First-principles data

diamond-cubic Ge (space group Fd-3m), Bi on Ge's site next to a vacancy of Ge, at the measured lattice, charge 0, spin 1/2, about Cs symmetry, nucleus: Ge with 3 Ge at 2.46 to 2.49 Å, 3.59 Å from the atom with the most spin
functional: DD-PBE0 on HSE06 geometries
remark: probably depends on the cell's size; sensitive to the k-mesh; rough, as it's sensitive to the k-mesh; the isotropic part lacks core polarization
isotropic ⁷³Ge hyperfine coupling a: 0.35 MHz
axial ⁷³Ge hyperfine coupling b (A∥ = a + 2b): 0.43 MHz

zinc-blende Si0.5Ge0.5 (space group F-43m, cubic), Ni_Si center, an ordered alloy, charge -1, spin 1/2, about Cs symmetry, nucleus: Ge with 1 Ni at 2.29 Å and 3 Si at 2.35 to 2.43 Å, 2.29 Å from the atom with the most spin
functional: PBEsol on HSE06 geometries
remark: not the lowest state that a search found; not HSE06's ground state; the isotropic part lacks core polarization
isotropic ⁷³Ge hyperfine coupling a: 3.97 MHz
axial ⁷³Ge hyperfine coupling b (A∥ = a + 2b): 0.51 MHz